DFT results

Ta3Te2Se4 (space group Cm); HSE06+D3(BJ); N(E) within ~0.4 eV of EF 0.250 states/eV per atom; mixing energy relative to TaTe₂ and TaSe₂ in the C2/m structure 11.30 meV/atom
Na₃AuIn₂ (space group Fd-3m); mBEEF; N(E) within ~0.4 eV of EF 0.336 states/eV per atom
Nb₂PdAl₃ (space group P6₃/mmc); DFT (r2SCAN); N(E) within ~0.4 eV of EF 0.405 states/eV per atom
Mn₃SnGe₂ (space group P6/mmm), Si-for-Ge substitution (Si_Ge), 1 in 12; DFT (r2SCAN); N(E) within ~0.4 eV of EF 0.445 states/eV per atom; spin polarization around the Fermi energy -20.87 %; total magnetization of the cell 39.98 μB; largest on-site spin moment 2.527 μB